Simulation summary

r2SCAN+U predicts that Ga3 Mn1 O6 (P-1) has a computed least direct gap of 1.69 eV.

r2SCAN+rVV10 predicts that Ge1 S1 Te1 (P2<sub>1</sub>/c) has a computed least direct gap of 1.16 eV.

r2SCAN+U predicts that Mn1 O6 Y3 (P2/c) has a computed least direct gap of 2.94 eV.

r2SCAN+rVV10 gives LaNbSe4 (P2/c) a computed least direct gap of 0.89 eV.

r2SCAN+rVV10 gives Bi1 O6 Ti2 (C2/c) a computed least direct gap of 1.63 eV.

r2SCAN meta-GGA gives Ge2Si (P-1) a computed least direct gap of 0.99 eV.

HSE06 hybrid DFT gives Sr2HfS4 (P21/c) a computed least direct gap of 2.42 eV.

r2SCAN+D4 gives Mo1 S8 W1 (P-1) a computed least direct gap of 1.65 eV.